Simulation summary

We ran harmonic transition-state theory on rev-vdW-DF2 on the reaction Mo((CH3)3CN)2(N(CH3)2)2* → Mo((CH3)3CN)2(N(CH3)2)* + N(CH3)2* on Mo(110) precovered with 24.0 B per nm² (1.75 nm² cell) (remark: this method missed its lab check on clean surfaces' barriers; the search may have missed a lower arrangement of the layer; may be too fast, as any rise to the separated fragments isn't counted) and found that its log10 of the forward rate constant in s⁻¹ (200 °C) is 10.0, its log10 of the forward rate constant in s⁻¹ (300 °C) is 10.6 and its log10 of the forward rate constant in s⁻¹ (400 °C) is 11.0.

When SiH$_{2}$Cl$_{2}$* → SiH$_{2}$Cl* + Cl* on Si-terminated TaSi$_{2}$(10$\bar{1}$2) with 11.8 Si/nm² preadsorbed (1.53 nm² cell) is calculated with harmonic transition-state theory on r2SCAN+rVV10//rev-vdW-DF2 (remark: the same calculation in rev-vdW-DF2 missed its lab check on clean surfaces' barriers), the log10 of the forward rate constant in s⁻¹ (200 °C) is 4.8, the log10 of the forward rate constant in s⁻¹ (300 °C) is 6.1, the log10 of the forward rate constant in s⁻¹ (400 °C) is 7.0, the log10 of the backward rate constant in s⁻¹ (300 °C, per site at unit coverages) is -4.4 and the log10 of the reaction probability per collision from the gas (300 °C) is -5.8.

When bond scission in adsorbed C$_{2}$H$_{4}$ to give 2 CH$_{2}$* on Ir(100) is calculated with harmonic transition-state theory on RPBE//rev-vdW-DF2, the log10 of the forward rate constant in s⁻¹ (200 °C) is 0.5, the log10 of the forward rate constant in s⁻¹ (300 °C) is 2.7, the log10 of the forward rate constant in s⁻¹ (400 °C) is 4.3, the log10 of the backward rate constant in s⁻¹ (300 °C, per site at unit coverages) is 2.6 and the log10 of the reaction probability per collision from the gas (300 °C) is -6.3.

When the reaction Ru(cymene)(chd)* → Ru(cyclo[CH2CHCHCHCHCH])(cymene)* + H* on Ru(10-15) precovered with 5.9 O per nm² (1.69 nm² cell, chd: 1,3-cyclohexadiene, cymene: p-cymene) is calculated with harmonic transition-state theory on optB88-vdW//rev-vdW-DF2 (remark: the same calculation in rev-vdW-DF2 missed its lab check on clean surfaces' barriers; the layer rearranges into a higher form than its reference, and a lower one may exist; an adsorbate's ring lies on the surface, and has nearly left its metal; an adsorbed state may be short-lived; it may split as it lands; the barrier may be far too high, as the path may not begin at the reactant's lowest pose; the search may have missed a lower arrangement of the layer; may be too fast, as any rise to the separated fragments isn't counted), the log10 of the forward rate constant in s⁻¹ (200 °C) is 7.9, the log10 of the forward rate constant in s⁻¹ (300 °C) is 8.9 and the log10 of the forward rate constant in s⁻¹ (400 °C) is 9.6.

When the reaction Rh(cod)(Cp)* + O* → Rh(cyclo[CH2CH2CHCHCH2CHCHCH])(Cp)* + OH* on Rh(211) precovered with 7.9 O per nm² (1.78 nm² cell, cod: 1,5-cyclooctadiene) is calculated with harmonic transition-state theory on RPBE//rev-vdW-DF2 (remark: the surface itself rearranges; the layer rearranges into a higher form than its reference, and a lower one may exist; an adsorbate's ring lies on the surface, and has nearly left its metal; the barrier may be too high, as the path starts above the reactants' lowest state; may be too fast, as any rise to the separated fragments isn't counted), the log10 of the forward rate constant in s⁻¹ (200 °C, per site at unit coverages) is 13.0, the log10 of the forward rate constant in s⁻¹ (300 °C, per site at unit coverages) is 13.1 and the log10 of the forward rate constant in s⁻¹ (400 °C, per site at unit coverages) is 13.1.

We ran harmonic transition-state theory on optB88-vdW//rev-vdW-DF2 on the surface dissociation step CH$_{3}$I* + * → CH$_{3}$* + I* on Co/Si-terminated CoSi$_{2}$(110) (remark: the same calculation in rev-vdW-DF2 missed its lab check on barriers) and found that its log10 of the forward rate constant in s⁻¹ (200 °C) is 3.2, its log10 of the forward rate constant in s⁻¹ (300 °C) is 4.8, its log10 of the forward rate constant in s⁻¹ (400 °C) is 6.0, its log10 of the backward rate constant in s⁻¹ (300 °C, per site at unit coverages) is -4.6 and its log10 of the reaction probability per collision from the gas (300 °C) is -3.2.

When the reaction NH2* + O* → NH* + OH* on Mo/Si-terminated tetragonal MoSi2(110) is calculated with harmonic transition-state theory on optB88-vdW//rev-vdW-DF2 (remark: the same calculation in rev-vdW-DF2 missed its lab check on barriers), the log10 of the forward rate constant in s⁻¹ (200 °C, per site at unit coverages) is 2.4, the log10 of the forward rate constant in s⁻¹ (300 °C, per site at unit coverages) is 4.2, the log10 of the forward rate constant in s⁻¹ (400 °C, per site at unit coverages) is 5.6 and the log10 of the backward rate constant in s⁻¹ (300 °C, per site at unit coverages) is 5.2.

When Si$_{3}$H$_{8}$* → SiH$_{3}$SiH$_{2}$SiH$_{2}$* + H* on a CoSi(100) slab (Co/Si-terminated) with a preadsorbed Cp coverage of 1.9 nm⁻² (1.56 nm² cell) is calculated with harmonic transition-state theory on RPBE//rev-vdW-DF2 (remark: an adsorbate has partly split; an adsorbed state may be short-lived; it may split as it lands), the log10 of the forward rate constant in s⁻¹ (200 °C) is 11.1, the log10 of the forward rate constant in s⁻¹ (300 °C) is 11.6 and the log10 of the forward rate constant in s⁻¹ (400 °C) is 11.9.